Calculated properties

La$_{3}$LuCu$_{2}$O$_{8}$ (P4mm) by r2SCAN => nearest-neighbour bond length d(Cu–O) 1.97 Å, nearest-neighbour bond length d(Lu–O) 2.24 Å, nearest-neighbour bond length d(La–O) 2.35 Å
Tl$_{2}$CeMgSe$_{4}$ (P2/m) by r²SCAN+rVV10 => nearest-neighbour bond length d(Mg–Se) 2.80 Å, nearest-neighbour bond length d(Ce–Se) 2.81 Å, nearest-neighbour bond length d(Tl–Se) 3.24 Å
Na$_{3}$PtPu$_{3}$S$_{8}$ (R-3m) by r2SCAN => nearest-neighbour bond length d(Pt–S) 2.46 Å, nearest-neighbour bond length d(Pu–S) 2.77 Å, nearest-neighbour bond length d(Na–S) 2.89 Å
HfZrIr$_{4}$Zn$_{2}$ (P4/mmm) by r2SCAN => nearest-neighbour bond length d(Hf–Ir) 2.72 Å, nearest-neighbour bond length d(Ir–Zn) 2.72 Å, nearest-neighbour bond length d(Zr–Ir) 2.73 Å
Cs$_{2}$U$_{2}$ZrSe$_{6}$ (C2/m) by r²SCAN+rVV10 => nearest-neighbour bond length d(Zr–Se) 2.74 Å, nearest-neighbour bond length d(U–Se) 2.91 Å, nearest-neighbour bond length d(Cs–Se) 3.55 Å
MgPtGa3 (I4mm) by r2SCAN => nearest-neighbour bond length d(Pt–Ga) 2.46 Å, nearest-neighbour bond length d(Mg–Pt) 2.83 Å
Mg$_{2}$FePd$_{9}$ (P4/mmm) by r2SCAN => nearest-neighbour bond length d(Fe–Pd) 2.70 Å, NN Pd–Pd separation 2.70 Å, nearest-neighbour bond length d(Mg–Pd) 2.77 Å
SrCo2Ga2 (Fddd) by r2SCAN => nearest-neighbour bond length d(Co–Ga) 2.36 Å, nearest-neighbour bond length d(Sr–Ga) 3.20 Å
Y$_{2}$Fe$_{3}$Co (R-3m) by r2SCAN => nearest-neighbour bond length d(Fe–Co) 2.58 Å, nearest-neighbour bond length d(Y–Fe) 3.02 Å
Y4Rh2Pt (R-3m) by r2SCAN => nearest-neighbour bond length d(Y–Rh) 2.93 Å, nearest-neighbour bond length d(Y–Pt) 2.97 Å
Ba2AgO2F (R-3m) by r2SCAN => nearest-neighbour bond length d(Ag–O) 2.03 Å, nearest-neighbour bond length d(Ba–O) 2.53 Å, nearest-neighbour bond length d(Ba–F) 2.95 Å
K$_{2}$LaNb$_{6}$Cl$_{18}$ (R-3) by r2SCAN => nearest-neighbour bond length d(Nb–Cl) 2.46 Å, nearest-neighbour bond length d(La–Cl) 2.81 Å, nearest-neighbour bond length d(K–Cl) 3.43 Å
K$_{3}$ThU$_{2}$O$_{9}$ (P3m1) by r²SCAN+U => nearest-neighbour bond length d(U–O) 2.06 Å, nearest-neighbour bond length d(Th–O) 2.27 Å, nearest-neighbour bond length d(K–O) 3.05 Å
Sc$_{8}$IrSn$_{2}$ (C2/m) by r2SCAN => nearest-neighbour bond length d(Sc–Ir) 2.63 Å, nearest-neighbour bond length d(Sc–Sn) 2.95 Å
PdAgSn$_{4}$ (P4/mmm) by r2SCAN => nearest-neighbour bond length d(Pd–Sn) 2.82 Å, nearest-neighbour bond length d(Ag–Sn) 2.90 Å
Mg$_{2}$IrIn (I-4m2) by r2SCAN => nearest-neighbour bond length d(Mg–In) 2.91 Å, nearest-neighbour bond length d(Mg–Ir) 2.91 Å, NN Mg–Mg separation 2.91 Å
Y2Pt4Al5 (Fmmm) by r2SCAN => nearest-neighbour bond length d(Pt–Al) 2.50 Å, nearest-neighbour bond length d(Y–Pt) 3.07 Å
MnCo$_{2}$Ga$_{3}$ (P4/mmm) by r2SCAN => nearest-neighbour bond length d(Co–Ga) 2.46 Å, nearest-neighbour bond length d(Mn–Ga) 2.67 Å
Sr3BiO3Cl3 (Pnma) by r2SCAN => nearest-neighbour bond length d(Bi–O) 2.07 Å, nearest-neighbour bond length d(Sr–O) 2.42 Å, nearest-neighbour bond length d(Sr–Cl) 2.91 Å
CH$_{4}$BaN$_{6}$O$_{4}$ (P-1) by r²SCAN+rVV10 => nearest-neighbour bond length d(O–H) 0.97 Å, nearest-neighbour bond length d(O–N) 1.26 Å, NN N–N separation 1.30 Å, nearest-neighbour bond length d(C–N) 1.34 Å, nearest-neighbour bond length d(Ba–O) 2.74 Å
NaLi$_{5}$Sn$_{4}$ (R3m) by r2SCAN => NN Li–Li separation 2.61 Å, nearest-neighbour bond length d(Li–Sn) 2.76 Å, NN Sn–Sn separation 2.80 Å, nearest-neighbour bond length d(Na–Li) 2.87 Å
CaZn$_{6}$Ge$_{2}$ (P4/mmm) by r2SCAN => nearest-neighbour bond length d(Zn–Ge) 2.55 Å, NN Zn–Zn separation 2.70 Å, nearest-neighbour bond length d(Ca–Ge) 3.15 Å
Pd$_{2}$Cu$_{2}$Ag$_{2}$Au (C2/m) by r2SCAN => nearest-neighbour bond length d(Cu–Ag) 2.70 Å, nearest-neighbour bond length d(Pd–Cu) 2.71 Å, nearest-neighbour bond length d(Pd–Au) 2.75 Å
ScMn$_{2}$CP (Cmcm) by r2SCAN => nearest-neighbour bond length d(Mn–C) 1.82 Å, nearest-neighbour bond length d(Mn–P) 2.31 Å, nearest-neighbour bond length d(Sc–C) 2.45 Å
CuSn2SeS3 (R-3m) by r2SCAN => nearest-neighbour bond length d(Cu–S) 2.27 Å, nearest-neighbour bond length d(Cu–Se) 2.55 Å, nearest-neighbour bond length d(Sn–S) 2.64 Å
BaAu$_{2}$BiSb (P2$_{1}$/m) by r²SCAN+rVV10 => nearest-neighbour bond length d(Au–Sb) 2.67 Å, nearest-neighbour bond length d(Au–Bi) 2.95 Å, nearest-neighbour bond length d(Ba–Au) 3.37 Å
NaCaBiCl6 (P-31c) by r²SCAN+rVV10 => nearest-neighbour bond length d(Bi–Cl) 2.72 Å, nearest-neighbour bond length d(Ca–Cl) 2.73 Å, nearest-neighbour bond length d(Na–Cl) 2.82 Å
MnSiB (P2$_{1}$/m) by r2SCAN => NN B–B separation 1.80 Å, nearest-neighbour bond length d(Si–B) 2.08 Å, nearest-neighbour bond length d(Mn–B) 2.10 Å
Ni$_{5}$Pd$_{4}$Cu$_{2}$ (P-1) by r2SCAN => NN Ni–Ni separation 2.46 Å, nearest-neighbour bond length d(Pd–Cu) 2.54 Å, nearest-neighbour bond length d(Ni–Pd) 2.55 Å
C$_{10}$H$_{10}$Cl$_{6}$N$_{2}$O$_{2}$U (P-1) by r²SCAN+rVV10 => nearest-neighbour bond length d(N–H) 1.02 Å, nearest-neighbour bond length d(H–C) 1.08 Å, NN C–C separation 1.38 Å, nearest-neighbour bond length d(C–Cl) 1.71 Å, nearest-neighbour bond length d(U–O) 1.78 Å, nearest-neighbour bond length d(H–Cl) 2.47 Å
C28H28Br2Cd2N4O10 (P-1) by r²SCAN+rVV10 => nearest-neighbour bond length d(N–Cd) 2.27 Å
Sc$_{8}$CoAu$_{2}$ (C2/m) by r2SCAN => nearest-neighbour bond length d(Sc–Co) 2.64 Å, nearest-neighbour bond length d(Sc–Au) 2.70 Å